DFT results

formula & space group & case & method & remark & calculated band gap [eV] \\
\hline
rhombohedral CrAgTe2 & R3m & +2% biaxial strain in the (0001) plane & r2SCAN+rVV10 & - & 0.00 \\
cubic NbKO3 & - & - & PBE & - & 1.51 \\
orthorhombic AlB3N3As & Imm2 & on the lattice of AlB3N3P & HSE06@PBE & - & 1.67 \\
orthorhombic SiTe2 & Ibam & - & PBE0 & doubtful: the step to a band edge, which was taken from another method's bands, may not hold here & 1.01 \\